DFT results

At the PBEsol level, monoclinic Sc4GeSe3 [#13] (under biaxial strain of -3% in the (001) plane) shows a density of states within about 0.4 eV of the Fermi energy of 0.388 states/eV per atom, an elastic strain energy of 15.81 meV/atom and an average in-plane normal stress (+ tensile, − compressive) of -4.266 GPa.
According to rVV10, rhombohedral CBrAs [#160] (remark: without LO-TO splitting) has a maximum zone-center phonon frequency (no LO-TO splitting) of 1206 cm-1.
According to LDA (VWN), monoclinic cobalt chromium rhodium selenide (CoCrRhSe4) [#8] (two-up, one-down spin sequence) has a highest spin moment of any atom of 2.170 Bohr magnetons and an E − E(FM start) of 2.129 meV per Cr atom.
According to BEEF-vdW, trigonal lanthanum bismuth selenide (La3BiSe2) [#164] has a cell volume per atom of 31.7 Å^3/atom.
According to r2SCAN+rVV10, triclinic Pb5GeO8 [#2] (under biaxial strain of +1% in the (001) plane) has a cell volume per atom of 16.1 Å^3/atom.
At the rVV10 level, XeF2 [I4/mmm] (+0.75% uniaxial strain along [001]) shows a calculated lowest direct bandgap of 2.354 eV.
At the PET-OMat-S (machine-learned potential) level, trigonal titanium niobium aluminum carbide (TiNbAlC) [#164] shows a cell volume per atom of 14.4 Å^3/atom.
According to PBEsol, rhombohedral intermetallic Fe7Cr6 [#166] (with the lattice vectors of Fe7Mo6) (remark: doubtful) has a mean nearest-neighbor separation of 2.445 Å and a mean first-shell distance ⟨R⟩ for the Cr site of 2.766 Å.
According to HSE06, Na3Ba3P2Bi [P-62m] (at 3 GPa) has a unit cell dimension a of 7.910 Å, a cell parameter along the c axis of 4.723 Å, a calculated density of 4.879 g/cm³, a mean nearest-neighbor separation of 3.117 Å and a mean distance between the phosphorus site and the 9 closest atoms of 3.214 Å.
According to r2SCAN, monoclinic potassium sulfide (K2S5) [#12] has a conduction-band effective mass of 1.06 m0.
At the rev-vdW-DF2 level, SnTeS4 [P2/m] (+1.5% shear strain between [100] and [010]) shows an elastic strain energy of 0.173 meV/atom and a τ of 0.163 GPa.
At the HSE06 level, orthorhombic strontium carbide (Sr2C3) [#58] shows a cell volume per atom of 20.2 Å^3/atom.
According to r2SCAN+rVV10, triclinic C10H7Sb3 [#2] (remark: doubtful) has a hole eff. mass (directional harmonic avg.) of 0.693 m0.
At the BEEF-vdW level, Pd2CuGe [Fm-3m] shows a calculated bandgap of 0.00 eV.
According to PBEsol, rhombohedral rhodium cobalt silicide (Rh4CoSi2) [#166] (parallel (FM) spin order) has a magnetic moment per atom of 0.33 μB/atom.
According to TM, monoclinic ZrCuPO5 [#15] (remark: doubtful: it includes the strain energy of another functional's geometry) has a formation enthalpy of -2.33 eV/atom.
According to PBEsol, orthorhombic Zr7HfN8O4 [#44] has a calculated bandgap of 1.56 eV.
At the LDA level, rhombohedral intermetallic TaNb2Co8Al [#160] (ferromagnetically ordered) shows a density of states within about 0.4 eV of the Fermi energy of 1.327 states/eV per atom and a highest spin moment of any atom of 0.000 Bohr magnetons.
At the HSE06 level, tetragonal titanium cobalt nickel germanide (TiCoNi2Ge2) [#99] (with the lattice vectors of TiPdNi2Ge2) shows a magnetic moment per atom of 0.57 μB/atom.
According to PBEsol, tetragonal PrSCl [#129] has a magnetic moment per atom of 0.67 μB/atom.
At the PBEsol level, tetragonal intermetallic Ti4Mn3Rh [#123] shows a formation enthalpy of -0.47 eV/atom.
According to HSE06, PbCuO2 [Cmmm] (on the lattice of CaCuO2) has a density of states within about 0.2 eV of the Fermi energy of 0.218 states/eV per atom.
At the r2SCAN level, tetragonal intermetallic V2Pt3 [#139] shows a unit cell dimension a of 2.710 Å, a cell parameter along the c axis of 19.47 Å, a calculated density of 15.97 g/cm³ and a mean nearest-neighbor separation of 2.660 Å.
According to TASK, cubic intermetallic CrNbZn4 [#216] has a magnetic moment per atom of 0.17 μB/atom.